{"formula": "Cmcm Ta3N5(001) on R-3 CaPtF6(01-12)", "xc": "r²SCAN+rVV10", "work of separation per unit area [J/m2]": 0.725, "shortest film–substrate distance [Å]": 2.03, "interface dipole [eV]": -1.47}